Within r2SCAN+rVV10, an Mg_Al–O_N complex at the 180° domain wall lying in the (11-20) plane of wurtzite AlN (inversion boundary with armchair geometry, one defect of charge 0 per 107 Å² of boundary, on sites (0.333, 0.667, 0) and (-0.333, 0.333, 0) of the nonpolar prototype cell) is found to have a minimum bond length at O in the domain where the defect is lowest in energy of 1.88 Å and a Q$_B$(O), lower-energy domain of -1.78 e.

the 180° (10-10) domain wall in wurtzite AlN containing a V_Al–O_N defect complex (zigzag IDB*, q = -2, defect sites (0.333, 0.667, 0) and (-0.333, 0.333, 0) in the nonpolar parent cell, 1 defect per 93 Å²) was studied in r2SCAN+rVV10, where its minimum O bond length at the lowest-energy domain-wall site equals 1.80 Å, its AIM charge of O (Bader partitioning) at its optimal site at the domain wall equals -1.76 e, its minimum bond length at O in the domain where the defect is lowest in energy equals 1.80 Å and its Q$_B$(O), lower-energy domain equals -1.75 e.

the 180° (21-30) domain wall in wurtzite GaN containing a V_Ga–O_N defect complex (IDB*-type boundary kinked every 2½ cells, advancing by displacement of its kinks, defect in the -2 charge state occupying (0.333, 0.667, 0) and (-0.333, 0.333, 0) of the non-polar parent structure's cell, 87 Å² of wall per defect) was studied in r2SCAN+rVV10, where its minimum O bond length at the lowest-energy domain-wall site equals 1.86 Å, its AIM charge of O (Bader partitioning) at its optimal site at the domain wall equals -1.33 e, its minimum bond length at O in the domain where the defect is lowest in energy equals 1.87 Å and its Q$_B$(O), lower-energy domain equals -1.33 e.